r²SCAN + T-matrix run on β-silicon carbide, Au(C), charge +2, 1 unpaired electron (remark: not checked against measurements; the defect's scattering is probably a little low; a charged defect's resonance can depend on the cell's size; leaves out scattering by the defect's spin or reorientation; rough, as its electronic state depends on the k-points; its structure depends on the supercell's size) finished: lowest resonant phonon-scattering frequency (sharp or broad, from the scattering phase shifts) = 1.5 THz